Q: What does GFN1-xTB (tight binding) give for CuPt-ordered GaAlAs2 [R3m] (+2.4% biaxial strain in the (0001) plane)?
A: The E(ε) − E(0) is 9.432 meV per atom and the average in-plane stress (tensile positive) is 2.674 GPa.

Q: What does MACE-MPA-0 (machine-learned potential) give for Bi1 Br6 Cs2 Li1 [Fm-3m, no. 225] (under uniaxial strain of +1% in the [111] direction, other dimensions fixed)?
A: The E(ε) − E(0) is 0.287 meV per atom and the uniaxial stress σ (positive in tension) is 0.247 GPa.

Task: estimate the PET-OMat-S (machine-learned potential) result for 3R-CuInO2 (-0.5% isotropic strain within the (10-10) plane).
Answer: E(ε) − E(0) 0.553 meV per atom and average in-plane stress (tensile positive) -1.246 GPa

Task: estimate the PBE result for Cd6Hg2MgZnTe10 [Pm] (+1% biaxial strain in the (001) plane).
Answer: E(ε) − E(0) 1.269 meV per atom and average in-plane stress (tensile positive) 0.642 GPa

Q: What does PET-OMAD-S+D3(BJ) (machine-learned potential) give for ordered InSe0.5S0.5 [R3m, no. 160] (+1.5% (0001) biaxial strain, out-of-plane dimension fixed)?
A: The E(ε) − E(0) is 3.798 meV per atom and the average in-plane stress (tensile positive) is 1.508 GPa.

Task: estimate the PET-OMAD-S (machine-learned potential) result for ZrN [P63/mmc] (+1.6% biaxial strain in the (0001) plane, other dimensions held).
Answer: E(ε) − E(0) 10.03 meV per atom and average in-plane stress (tensile positive) 8.314 GPa

Task: estimate the GFN1-xTB (tight binding) result for N4 Si2 Zr1 [Pm, no. 6] (under uniaxial strain of -3.6% in the [010] direction, other dimensions fixed).
Answer: E(ε) − E(0) 11.04 meV per atom and uniaxial stress σ (positive in tension) -10.23 GPa

Q: What does PBE give for In5AlP6 [Pm] (+1% biaxial strain in the (001) plane)?
A: The E(ε) − E(0) is 2.105 meV per atom and the average in-plane stress (tensile positive) is 1.321 GPa.